formula; system; functional; remark; ⁷¹Ga C_Q [MHz]; asymmetry parameter η of the electric field gradient tensor
amorphous InGaZnO4; "Ga atom (bonded to 4 O; 3.20 Å from the defect) at an O vacancy holding one H (charge +1; as H on metal; the missing O was bonded to 3 In; nearest metals In at 2.0 Å, In at 2.1 Å, In at 2.3 Å, Zn at 3.1 Å and In at 3.1 Å)"; r²SCAN; "such values missed their lab check; a learned potential made the glass"; -16.0; 0.40